DFT results

clean copper (111) surface, reaction HfCp2Me2 → Hf(C5H5)2Me* + Me* (HfCp2Me2 = bis(cyclopentadienyl)dimethylhafnium) at a full inhibitor layer of acetic acid (bound by AcOH → C2H3O2* + ½ H2; 6.7 per nm²), less one molecule per cell,, at a gas pressure of 10 Pa, in a 1.48 nm² simulation cell by transition-state theory on rev-vdW-DF2//r²SCAN+rVV10 (remark: not checked against measurements; an unconfirmed saddle; the inhibitors move aside, over an unknown barrier; with estimated vibrations) => log10 of the rate constant from the adsorbed state in s⁻¹ at 250 °C -3.6
amorphous HfO2 surface with an OH density of 6.7 nm⁻², reaction O-H* + MoCp2H2 → O-MoH2(C5H5)* + CpH (MoCp2H2 = bis(cyclopentadienyl)dihydridomolybdenum), at a gas pressure of 10 Pa, in a 1.19 nm² simulation cell by transition-state theory on optB88-vdW//r²SCAN+rVV10 (remark: r2SCAN+rVV10 missed its lab check on sticking probabilities; one patch of a glass that a learned potential made) => log10 of the rate constant from the adsorbed state in s⁻¹ at 250 °C -6.0
clean tungsten (110) surface, reaction [C6H5N]H* + HfCl4 → [C6H5N]HfCl3* + HCl at a full inhibitor layer of aniline (bound by aniline → C6H6N* + ½ H2; 2.7 per nm²), less one molecule per cell,, cell footprint 1.48 nm² by rev-vdW-DF2//r²SCAN+rVV10 (remark: not checked against measurements; from a constrained structure, not a true saddle) => ΔE‡ relative to the separated reactants -1.19 eV, ΔE‡ (from the adsorbed state) 1.12 eV
amorphous SiO2 surface with an OH density of 4.1 nm⁻², H2O adsorbed on a full inhibitor layer of trimethoxy(phenyl)silane (bound by SiPh(OMe)3 + H* → SiC8H11O2* + CH4O; 2.1 per nm²), cell footprint 1.45 nm² by transition-state theory on HSE06-D3(BJ)//r²SCAN+rVV10 (remark: r2SCAN+rVV10 missed its lab check on layers' densities and losses; one patch of a glass that a learned potential made; the slab has a lower form) => Ea(molecular desorption, 250 °C) in the Arrhenius rate law 0.53 eV, log10[k_des,mol (s⁻¹)] at 150 °C 10.1, log10[k_des,mol (s⁻¹)] at 250 °C 11.4, log10[k_des,mol (s⁻¹)] at 350 °C 12.2, log10[k_des,mol (s⁻¹)] at 450 °C 12.8
bare TiN(100), reaction [C3H4F3S]* + MoCl5 → Cl* + [C3H4F3S]MoCl4 at a full inhibitor layer of CF3C2H4SH (bound by CF3C2H4SH → C3H4SF3* + ½ H2; 5.6 per nm²), less one molecule per cell,, 1.78 nm² cell, gas at 10 Pa by transition-state theory on r²SCAN+rVV10 (remark: not checked against measurements; in the adsorbed product the ligand only bridges to the surface; other bonds change too; with estimated vibrations) => Arrhenius activation energy for desorption of the gaseous product at 400 °C 1.55 eV, log10(A_des / s⁻¹) for the gaseous product at 400 °C 21.3, log10(k_des/s⁻¹) of the gaseous product at 400 °C 9.7
Ru(0001), with a quarter layer of O in hcp hollows (2×2), MoCl5 adsorbed on a full inhibitor layer of aniline (bound by aniline → C6H6N* + ½ H2; 4.0 per nm²), 1.76 nm² cell by transition-state theory on r²SCAN+rVV10 (remark: not checked against measurements; each molecule is taken to wait as the bound ion; the adsorbed precursor is ionized, so this holds only at about one per cell; with estimated vibrations) => Ea(molecular desorption, 400 °C) in the Arrhenius rate law 1.52 eV, log10 of the desorption prefactor of the molecularly adsorbed species in s⁻¹ at 400 °C 16.8, log10[k_des,mol (s⁻¹)] at 250 °C 2.2, log10[k_des,mol (s⁻¹)] at 400 °C 5.5, log10[k_des,mol (s⁻¹)] at 550 °C 7.5